Computed values

Task: estimate the r2SCAN meta-GGA result for Hg1 Mg1 S1 Se1 (P3m1) (temperature: 900, carriers: holes, doping: 19).
Answer: AMSET p-type PF_best/PF_worst at 900 K and the optimal doping for the best axis 2.4, maximum p-type thermoelectric figure of merit at 900 K (assumed κ$_{L}$) 0.54, hole deformation potential 1.2 eV and electronic contribution to the dielectric constant as entered in AMSET 6.2

Task: estimate the r2SCAN meta-GGA result for Ag2 In2 S5 Zn1 (C222$_{1}$) (temperature: 900, carriers: holes, doping: 19).
Answer: AMSET p-type PF_best/PF_worst at 900 K and the optimal doping for the best axis 2.7, maximum p-type thermoelectric figure of merit at 900 K (assumed κ$_{L}$) 0.40, hole deformation potential 2.3 eV, electronic contribution to the dielectric constant as entered in AMSET 6.4, AMSET input static dielectric constant ε$_{0}$ 9.5 and effective polar optical phonon energy 35 meV